Simulation summary

OsCs₂O₅ (Fmm2) (no spin) was studied in r²SCAN, where its computed lowest direct bandgap equals 2.35 eV.

Within r²SCAN, Y2MoO5 (C2/m) is found to have a computed lowest direct bandgap of 0.12 eV.

Within r²SCAN, Ba2TiSiO6 (R-3m) is found to have a computed lowest direct bandgap of 2.68 eV.

Within r²SCAN+rVV10, HfC₂O₆ (P2₁/c) is found to have a computed lowest direct bandgap of 4.21 eV.

Within HSE, SrF2 (P4/nmm) is found to have a computed lowest direct bandgap of 8.76 eV.

Cs₃SI (Pnma) was studied in HSE, where its computed lowest direct bandgap equals 2.11 eV.

ZrOSe (P213) was studied in HSE, where its computed lowest direct bandgap equals 3.60 eV and its computed SOC-corrected band gap equals 2.78 eV.

AlSrSbO₄ (P4/nmm) was studied in r²SCAN, where its computed lowest direct bandgap equals 2.57 eV.

Within r²SCAN, AlSc₄N₅ (Cmc2₁) is found to have a computed lowest direct bandgap of 0.27 eV.

Cs₂Se (P4₂/mnm) was studied in HSE, where its computed lowest direct bandgap equals 1.91 eV.

TiO₂ (I4̄2d) was studied in r²SCANh, where its computed lowest direct bandgap equals 4.95 eV, its mass density equals 2.83 g/cc and its formation energy with respect to competing phases equals 158 meV per atom. Measurements on TiO2 (anatase, I41/amd) find a smallest direct gap of 3.5 eV. Measurements on TiO2 (tetragonal) find a density of 4.23 g/cm³ (298 K).

Within HSE, Na5BO4 (I222) is found to have a computed lowest direct bandgap of 3.96 eV.

Within HSE, LaO₂ (C2/m) is found to have a computed lowest direct bandgap of 1.05 eV.

Within r²SCAN+U, CaMnO(SeO3) (R-3) is found to have a computed lowest direct bandgap of 2.40 eV.

Within r²SCAN+rVV10, Mn₃SiSe₅ (P222₁) is found to have a computed lowest direct bandgap of 2.16 eV.

Ge₂WO₅ (Immm) was studied in r²SCAN, where its computed lowest direct bandgap equals 2.09 eV.

Zn4BeTe5 (R3m) was studied in HSE06+D3, where its computed lowest direct bandgap equals 2.69 eV, its mass density equals 5.73 g/cc and its formation energy with respect to competing phases equals 24 meV per atom.

Ti2GeO5 (P21/c) was studied in r²SCAN+U, where its computed lowest direct bandgap equals 1.81 eV.

Within HSE, Cs₆Te₂S (P3̄1m) is found to have a computed lowest direct bandgap of 2.15 eV.

Within r²SCAN+U, VO₂·H₂O (C2/c) is found to have a computed lowest direct bandgap of 1.30 eV.

SnAlAu₂ThY (P4̄m2) was studied in HSE, where its computed lowest direct bandgap equals 0.42 eV.

Within HSE, Be₄SiO₃N₂ (I4̄m2) is found to have a computed lowest direct bandgap of 6.04 eV.

Ga₂La₂BaAs₄ (P1̄) was studied in r²SCAN, where its computed lowest direct bandgap equals 0.61 eV.

Within HSE, NO2 (P-1) is found to have a computed lowest direct bandgap of 2.77 eV.